1. Hf3Mn2Ir (P4/mmm), (1 1 0) surface, 8.9 Å thin film: r2SCAN meta-GGA (remark: doubtful: it includes the strain energy of another functional's geometry) E_surf 1.84 J/m²
2. Ir2Co3Ag (P3m1), (11-20) surface, 8.0 Å thin film: DFT (PBEsol) average nearest-neighbor distance ⟨dNN⟩ 2.442 Å, film thickness t from the outermost nuclear positions 7.204 Å, smallest interatomic separation 2.302 Å
3. SrIn8 (I4/mmm), (1 0 0) surface, 4.9 Å thin film: DFT (PBEsol) theoretical energy gap 0.00 eV
4. LaYBi (P4/nmm), (1 0 0) surface, 9.2 Å thin film: r2SCAN meta-GGA N(E) within ~0.2 eV of EF 1.243 states/eV per atom
5. NiGaO3, (001)-cut slab, thickness ≈ 9 Å, indexed as {0001} in the underlying hexagonal cell: HSE06 hybrid DFT (remark: doubtful: this k-mesh is coarse for a metal) electron affinity 4.83 eV
6. Ta4NbCN4 (P3m1), neutral tantalum monovacancy (site 2 of 4), relative to the pure elements, supercell of 40 atoms: DFT (PBEsol) energy of formation 3.91 eV
7. Ni3CuAl4 (Pmmm), neutral nickel on the copper site, relative to the pure elements, supercell of 32 atoms: PET-OMat-S (machine-learned potential) energy of formation -0.86 eV
8. InGa6As7 (Imm2), germanium incorporated on the gallium sublattice (site 2 of 3), 1 of 12 replaced: HSE06 hybrid DFT theoretical widest band gap in the vicinity of the Fermi level 0.664 eV, theoretical ε(lowest unoccupied) − ε(highest occupied) 0.000 eV
9. Pb2SnSTe2 (P-3m1): r2SCAN meta-GGA theoretical minimum direct band gap 0.586 eV
10. Gd2CuPtAl8Ge4 (C2/m): HSE06 hybrid DFT (remark: doubtful: it includes the strain energy of another functional's geometry) formation energy from the elements -0.57 eV per atom
11. Ti2Cu3Al (Cmmm): r2SCAN meta-GGA N(E) within ~0.2 eV of EF 0.546 states/eV per atom, spin polarisation in the vicinity of the Fermi level 18.11 %, maximum atom-resolved spin moment 0.663 Bohr magnetons
12. Ca2SnO4 (Pbam), Ta substituting for Sn, 1 in 4: DFT (PBEsol) substitution energy -2.94 eV
13. MgNi6As2P2 (Amm2): HSE06 hybrid DFT theoretical energy gap 0.00 eV
14. WCr2 (Fd-3m), neutral chromium monovacancy, chromium-rich, 24 atoms/cell: HSE06 hybrid DFT (remark: doubtful: it includes the strain energy of another functional's geometry) energy of formation 0.83 eV
15. Sr2SbSnAs (P-1), neutral tin monovacancy, relative to the pure elements, supercell of 30 atoms: PET-OMAD-S (machine-learned potential) energy of formation 1.16 eV
16. Ac2SiBr2 (P-3m1), isolated sheet, 1-layer slab: DFT-LDA theoretical minimum direct band gap 0.400 eV